First-principles data

GePbCSn (P3m1) by PET-OMat-S (machine-learned potential) -> elastic stiffness c11 85.31 GPa, elastic stiffness c12 37.72 GPa, elastic stiffness c13 40.84 GPa, elastic stiffness c33 79.70 GPa, elastic stiffness c44 -7.13 GPa
cuprite-type silver(I) oxide (Pn-3m) by GGA-PBEsol -> elastic stiffness c11 89.30 GPa, elastic stiffness c12 90.23 GPa, elastic stiffness c44 -4.43 GPa
ZrIr (Pm-3m) by r²SCAN (remark: doubtful: the cell is unstable against strain in DFT) -> elastic stiffness c11 168.1 GPa, elastic stiffness c12 217.9 GPa, elastic stiffness c44 55.84 GPa
Ti (Im-3m) by GGA-PBE (remark: doubtful: the cell is unstable against strain in DFT) -> elastic stiffness c11 94.44 GPa, elastic stiffness c12 115.9 GPa, elastic stiffness c44 41.26 GPa
GaBAsSb (P3m1) by AM05 (remark: doubtful: the cell is unstable against strain in DFT) -> elastic stiffness c11 127.2 GPa, elastic stiffness c12 55.61 GPa, elastic stiffness c13 39.16 GPa, elastic stiffness c33 70.90 GPa, elastic stiffness c44 -17.74 GPa
Bi2VSbO8 (I-4) by PET-OMAD-S (machine-learned potential) -> elastic stiffness c11 176.0 GPa, elastic stiffness c12 138.6 GPa, elastic stiffness c13 84.17 GPa, elastic stiffness c33 163.0 GPa, elastic stiffness c44 28.62 GPa
TaWCo6 (P-6m2) by EAM (force field) -> elastic stiffness c11 128.1 GPa, elastic stiffness c12 387.9 GPa, elastic stiffness c13 144.1 GPa, elastic stiffness c33 355.1 GPa, elastic stiffness c44 47.17 GPa
HgSO4 (mercuric sulfate) (F-43m) by GGA-PBEsol (remark: doubtful: the cell is unstable against strain in DFT) -> elastic stiffness c11 53.31 GPa, elastic stiffness c12 57.60 GPa, elastic stiffness c44 -11.73 GPa
HfGeO4 (hafnium germanate) (P-4m2) by GGA-PBEsol -> elastic stiffness c11 279.3 GPa, elastic stiffness c12 259.7 GPa, elastic stiffness c13 88.70 GPa, elastic stiffness c33 255.3 GPa, elastic stiffness c44 -77.09 GPa
ZnCdNi4O8 (F-43m) by MACE-MPA-0 (machine-learned potential) -> elastic stiffness c11 146.1 GPa, elastic stiffness c12 172.5 GPa, elastic stiffness c44 77.57 GPa
SnO2 (stannic oxide) (P3221) by LDA -> elastic stiffness c11 24.37 GPa, elastic stiffness c12 34.57 GPa, elastic stiffness c13 17.76 GPa, elastic stiffness c33 27.47 GPa, elastic stiffness c44 -11.11 GPa
ordered PbS0.4Se0.2Te0.4 (R3m) by MACE-MPA-0 (machine-learned potential) -> elastic stiffness c11 37.57 GPa, elastic stiffness c12 39.33 GPa, elastic stiffness c13 6.35 GPa, elastic stiffness c33 15.62 GPa, elastic stiffness c44 7.66 GPa
HfFe (P-6m2) by MACE-MPA-0 (machine-learned potential) -> elastic stiffness c11 52.62 GPa, elastic stiffness c12 135.2 GPa, elastic stiffness c13 74.44 GPa, elastic stiffness c33 166.2 GPa, elastic stiffness c44 41.02 GPa, maximum zone-centre vibrational frequency of the computational cell 157.0 cm^-1
Ta5CrN6 (P-31m) by SevenNet-l3i5 (machine-learned potential) -> elastic stiffness c11 441.4 GPa, elastic stiffness c12 204.9 GPa, elastic stiffness c13 138.0 GPa, elastic stiffness c33 696.2 GPa, elastic stiffness c44 -170.7 GPa
Pt7Ag (Fm-3m) by GFN1-xTB (tight binding) -> elastic stiffness c11 196.0 GPa, elastic stiffness c12 180.2 GPa, elastic stiffness c44 -1.82 GPa
δ-ZrH2 (Fm-3m) by GGA-PBE (remark: doubtful: the cell is unstable against strain in DFT) -> elastic stiffness c11 88.26 GPa, elastic stiffness c12 158.0 GPa, elastic stiffness c44 -33.09 GPa